DFT results

Formula  Space group  Case  Method  Magnetization M [μB/atom]
V3S5Se  #156  lattice fixed to that of Mo3S5Se  optPBE-vdW  0.3
yttrium chromium fluoride YCrF6  #225  lattice fixed to that of YTiF6  r2SCAN+rVV10  0.4
CaFe2I6  C2/m  -  BEEF-vdW  0.9
VClBr3  #31  under 3 GPa pressure  r2SCAN+rVV10  0.2
silver manganese indium telluride AgMnInTe3  #1  -  DFT (r2SCAN)  0.0
intermetallic CoRu3Ni4  #123  -  DFT (PBEsol)  0.3
RuNiCu  P4mm  -  vdW-DF-cx  0.1
CrAu4  C2/m  -  vdW-DF-C09  0.0
VSnS2Se2  P-3m1  on the lattice of NbSnS2Se2  hybrid DFT (HSE06)  0.2
yttrium chromium nitride Y2CrN  #166  ε_biax = -1.5% in the (0001) plane  hybrid DFT (HSE06)  0.8
intermetallic Sc2Mn2Ni3Ru  #69  -  DFT (LDA)  1.0
barium gadolinium tantalum oxide Ba2GdTaO6  #225  -  DFT (r2SCAN)  0.7